First-principles data

mTASK predicts that the (11-20) surface of AgAlSe2 (P3m1) (7.4 Å film) has an electron affinity of 2.24 eV. r²SCAN+rVV10 gives the (100) surface of NbNiGe (Pnma) (9.4 Å film) a surface energy of 3.02 J/m². TM predicts that a neutral vacant rhodium site (Va(Rh)) in Sr2Rh3Zn (R-3m) (24-atom cell, from the pure elements) (remark: doubtful: it includes the strain energy of another functional's geometry) has a formation energy of 1.23 eV. optPBE-vdW predicts that the (10-10) surface of AuCrTe2 (R-3m) (6.8 Å film) has a density of states within about 0.2 eV of the Fermi level of 0.423 states/eV per atom, a spin polarisation near the Fermi level of 52.85 % and a largest spin moment on one atom of 3.512 μB. HSE06 gives TaNbN2 (Imm2) a calculated band gap of 0.81 eV. PBEsol gives a neutral vacant lanthanum site (Va(La)) (site 1 of 2) in La3ZnO6 (Cmc21) (40-atom cell, from the pure elements) (remark: doubtful: a reported test of magnetic order or of stability may not show what is said of it) a formation energy of 12.75 eV. r²SCAN gives Ta2Nb2Ru (I4/mmm) a density of states within about 0.4 eV of the Fermi level of 0.607 states/eV per atom. HSE06 predicts that GaAl4P2As3 (Imm2) has a lattice constant a of 3.951 Å, a lattice constant b of 3.951 Å, a lattice constant c of 27.97 Å, a density of 3.532 g/cm³, a mean distance to the nearest neighbour of 2.409 Å and a mean distance from As to its 4 nearest neighbours of 2.443 Å. MS1 predicts that a neutral V vacancy (next to 4 C and 2 N) in Hf2V2C3N (Pmmm) (32-atom cell) has a density of states within about 0.4 eV of the Fermi level of 0.433 states/eV per atom. r²SCAN gives vanadium-site tungsten (W(V)) (site 1 of 2) in CaV3Sb4 (Fmmm) (1 in 12) a density of states within about 0.4 eV of the Fermi level of 0.756 states/eV per atom. r²SCAN gives the (11-20) surface of TaW4Mo (P-3m1) (11.2 Å film) a calculated band gap of 0.00 eV. PBEsol predicts that the (001) surface of ZrCo4P2 (P42/mnm) (8.7 Å film) has a mean distance to the nearest neighbour of 2.265 Å, a distance between the film's outermost nuclei of 7.183 Å and a shortest distance between two atoms of 2.178 Å.